DFT results

GGA-PBEsol gives Y2ZrN3 (space group P-3m1) (at 12 GPa) a DOS within ~0.2 eV of E_F of 0.180 states/eV per atom.
revTPSS predicts that Cu1 Rh1 Sc1 Si2 (space group I-4m2) has a DOS within ~0.2 eV of E_F of 0.627 states/eV per atom.
HSE gives Ca1 Sc2 Se4 (space group I422) (keeping the CaAl₂Se₄ lattice) a computed minimum direct band gap of 2.003 eV.
MACE-MPA-0+D3(BJ) (machine-learned potential) predicts that F4 Rb2 V1 (space group I4/mmm) has a cell volume per atom of 17.8 Å³ per atom.